Computed values

According to WC, Ni4Bi3Sb (P-3m1) (P-3m1 order with 50% unlike pairs) (remark: doubtful: it includes the strain energy of another functional's geometry) has an energy difference ΔE with respect to the P-6m2 ordered configuration of -0.087 meV atom⁻¹. At the r²SCAN level, RhCu intermetallic (Pmma) (remark: doubtful: it includes the strain energy of another functional's geometry) shows an energy difference ΔE with respect to the P-6m2 ordered configuration of 8.807 meV atom⁻¹. At the LDA level, Ga2SeS (P3m1) (remark: doubtful: it includes the strain energy of another functional's geometry) shows an energy difference ΔE with respect to the P-6m2 ordered configuration of 0.011 meV atom⁻¹. At the LDA level, MoSeTe (P3m1) (P3m1 order with 14% unlike pairs) shows an energy difference ΔE with respect to the P-6m2 ordered configuration of -3.074 meV atom⁻¹. According to PW91, MoSSe (P-3m1) (remark: doubtful: it includes the strain energy of another functional's geometry) has an energy difference ΔE with respect to the P-6m2 ordered configuration of -3.189 meV atom⁻¹. According to PBE+rVV10L, the hafnium zirconium nitride HfZrN2 (Pmma) (remark: doubtful: it includes the strain energy of another functional's geometry) has an energy difference ΔE with respect to the P-6m2 ordered configuration of 3.973 meV atom⁻¹. At the PBE level, the magnesium zinc oxide Mg3ZnO4 (P-3m1) (P-3m1 order with 25% unlike pairs) shows an energy difference ΔE with respect to the P-6m2 ordered configuration of 1.781 meV atom⁻¹. At the PBE level, ScTaInC (P3m1) (P3m1 order with 17% unlike pairs) (remark: doubtful: it includes the strain energy of another functional's geometry) shows an energy difference ΔE with respect to the P-6m2 ordered configuration of 38.01 meV atom⁻¹.